{"compound": "Si(001)-(2×1):H (H-capped apart from the reacting sites, first atom dimer-bonded to one C)", "system": "reaction Cl* + H* → HCl(g) (recombinative desorption) at neighbouring atoms of two dimers in one row (Si-Cl and Si-H), 2.36 nm² cell", "method": "rev-vdW-DF2//r²SCAN+rVV10", "remark": "r2SCAN+rVV10 missed its lab check on barriers; a state with two lone dangling bonds may have a lower, spin-polarized form; the saddle may be that of another motion", "forward reaction barrier, Ea,fwd [eV]": 2.93, "reverse barrier from the adsorbed products [eV]": 0.06, "overall kinetic barrier for reaction and desorption (largest cumulative climb between any state and a later one) [eV]": 3.23}
{"compound": "clean tungsten (110) surface", "system": "TaCl5 adsorbed on a full inhibitor layer of (dimethylamino)trimethylsilane (bound by SiMe3(NMe2) → SiC5H14N* + ½ H2; 2.0 per nm²), 1.48 nm² cell, gas at 10 Pa", "method": "transition-state theory on r²SCAN+rVV10", "remark": "not checked against measurements; it binds more strongly between the inhibitors; with estimated vibrations", "base-10 logarithm of the equilibrium fractional coverage of the intact adsorbate at 400 °C, without reactions": -8.0}
{"compound": "I atom elimination from SnH₃I upon gas-phase electron capture to leave the SnH₃⁻ anion", "method": "r²SCAN-D4//ωB97X-D3(BJ)", "remark": "not checked against measurements", "thermochemical onset at 0 K [eV]": 0.87}
{"compound": "loss of H⁺ from the neutral complex [Sb(C₂H₃O₂)(OH)₂(H₂O)] to give [Sb(C₂H₃O₂)(OH)₃]⁻ in water", "system": "ligand, in any protonation state: acetate", "method": "PBE0-D3(BJ)/SMD//B3LYP-D4 with 12 explicit outer waters", "remark": "the same calculation in ωB97M-V/SMD missed its lab check; the method's mean absolute error on like measurements is 2.2 log units", "acidity constant pK_a at 25 °C": 5.5}
{"compound": "amorphous Ga-Zn oxide (Ga:Zn = 1:2)", "system": "O atom (bonded to 2 Ga and 1 Zn; to 2 Ga and 2 Zn without the defect; 3.54 Å from the defect) at interstitial H (charge -1; as H on metal; nearest metals Ga at 1.6 Å, Zn at 1.8 Å, Zn at 2.8 Å, Ga at 2.9 Å and Ga at 2.9 Å)", "method": "HSE06 on r²SCAN geometries", "remark": "such values missed their lab check; a learned potential made the glass; usually not the lowest form at this charge; the sign means little, as η is near 1", "¹⁷O quadrupole coupling C_Q (eQV_zz/h) [MHz]": 2.63}
{"compound": "Ni solute atom in the Σ9 (221)/[11̄0] symmetric tilt GB of face-centred cubic Rh", "system": "substituting on the most compressed Rh site, one solute atom per 0.87 nm²", "method": "DFT-r2SCAN", "remark": "this method missed its lab check", "energy of the segregated solute minus that of the solute on a substitutional site in bulk Rh [eV]": -0.10}
{"compound": "bare Ru(0001) versus amorphous SiO2 with 4.1 Si-CH3 per nm²", "system": "initial uptake of tricarbonyl(trimethylenemethane)ruthenium after the inhibitor aniline (100 Pa; a full layer wherever it stays), precursor at 10 Pa", "method": "transition-state theory on r²SCAN+rVV10 (no better than guessing on published processes)", "remark": "this method missed its lab check on sticking probabilities; first steps on ideal surfaces, not a film's selectivity; one patch of a glass that a learned potential made; the slab may have a lower form; this approach missed its lab check on selectivity; uptake on Ru(0001) may be too high; uptake on methylated SiO2 is rough", "log10 of the uptake rate on Ru(0001) over that on methylated SiO2 (150 °C)": 19.5, "log10 of the uptake rate on Ru(0001) over that on methylated SiO2 (250 °C)": 16.2, "log10 of the uptake rate on Ru(0001) over that on methylated SiO2 (350 °C)": 13.9}
{"compound": "gaseous (ethyldimethylamine)trihydridoaluminium (AlH3(NEtMe2))", "system": "C atom (bonded to 2 H, N and C), isolated molecule", "method": "r²SCAN on r²SCAN+rVV10 geometries", "ground-state Bader charge of C [e]": 0.33, "q_Bader(C) with the core hole (hole charge included) [e]": -0.79}
{"compound": "product complex of the gas-phase protolysis Ir(acac)(CO)2 + HI → IrI(CO)2 + Hacac", "system": "singlet; Hacac: acetylacetone (enol), acac: acetylacetonate", "method": "ωB97X-D3(BJ)", "length of the Ir–O bond that is cleaved in the reaction [Å]": 2.12, "Mayer bond order for the iridium–oxygen bond that undergoes cleavage in the reaction": 0.28, "length of the H–I bond that is cleaved in the reaction [Å]": 4.13, "Mayer bond order for the hydrogen–iodine bond that undergoes cleavage in the reaction": 0.00, "Ir–I distance (bond formed in the reaction) [Å]": 2.62, "bond order (Mayer) of the Ir–I bond formed on going from reactants to products": 0.76}
{"compound": "alpha-alumina", "system": "hydrogen–vacancy defect pair (Hᵢ–V(O)), charge -3, C1 symmetry, local vibrational mode: the 3rd highest of 3, a bend or wag of H across its bonds to Al and Al", "method": "RPBE at r²SCAN's lattice", "ν_harm [1/cm]": 972}
{"compound": "underdense amorphous InGaZnO₄ of density 4.75 g/cm³", "system": "O atom (of a hydroxyl; neighbours Ga at 1.83 Å (which has 4 O), Zn at 2.01 Å (4 O); H at 0.975 Å; 0.97 Å from the defect) at interstitial H (charge -1; as a hydroxyl; nearest metals Ga at 2.3 Å, Zn at 2.4 Å, In at 2.6 Å, Zn at 2.9 Å and In at 3.0 Å)", "method": "HSE06 ΔSCF on r²SCAN geometries", "remark": "a learned potential made the glass; metals trap two of the electrons, and in HSE06 such forms are almost never as stable as charge +1; without the cell's charged background, about 0.2 eV higher per unit of positive charge", "O 1s binding energy relative to the average for oxygen in the defect-free film [eV]": 1.32}
{"compound": "YAG (YAG)", "system": "carbon interstitial, with the pure elements as reservoirs", "method": "r²SCAN with HSE06 band edges", "remark": "a lower state may be missing; not checked against measurements", "defect formation energy at mid-gap [eV]": 6.14, "most stable charge state with the Fermi level at midgap [e]": 2}
{"compound": "hydroxylated m-ZrO₂(1̄11) surface (4.5 bridging OH/nm²)", "system": "reaction [C6H5N]H* + HfCl4 → [C6H5N]HfCl3* + HCl at a full inhibitor layer of aniline (bound by aniline + OH* → C6H6N* + H2O; 2.3 per nm²), less one molecule per cell,, 1.33 nm² cell, gas at 10 Pa", "method": "transition-state theory on rev-vdW-DF2//r²SCAN+rVV10", "remark": "not checked against measurements; a higher saddle may lie on the way; from a constrained structure, not a true saddle; with estimated vibrations", "log10(k/s⁻¹) from the adsorbed state at 250 °C": -1.0}
{"compound": "gas-phase reaction GaMe2(OiPr) + NH3 → GaMe2(NH2) + iPrOH", "method": "transition-state theory on r²SCAN-D4//PBE0-D3(BJ)", "remark": "not checked against measurements; the saddle lies below the separated products; the reactants first form a complex; the barrier from the reactants' complex may be much higher", "log10 of the rate per molecule in s⁻¹ at a co-reactant partial pressure of 100 Pa and 200 °C": 4.5, "log10 of the rate per molecule in s⁻¹ at a co-reactant partial pressure of 100 Pa and 300 °C": 4.1, "log10 of the rate per molecule in s⁻¹ at a co-reactant partial pressure of 100 Pa and 400 °C": 3.8}
{"compound": "Mo(110) whose terrace holds 0.9 F atoms per nm²", "system": "etch step *MoO2F + *F → MoO2F2(g) (the Mo is an adatom, and takes F from the terrace), 1.12 nm² cell", "method": "rev-vdW-DF2//r²SCAN+rVV10", "remark": "not checked against measurements", "ΔE‡ [eV]": 0.70, "reverse barrier from the adsorbed products [eV]": 0.16, "overall barrier height with desorption, max(Ej − Ei) for state j after state i [eV]": 4.29}
{"compound": "reaction HI* → H* + I* on Si-terminated TiSi(210) (axes b < c < a)", "method": "optB88-vdW//rev-vdW-DF2", "remark": "the same calculation in rev-vdW-DF2 missed its lab check; the saddle is mainly another motion than the bond's breaking", "barrier height from the adsorbed reactant to the transition state [eV]": 0.14, "transition-state energy referenced to the vapour-phase reactant [eV]": -0.55}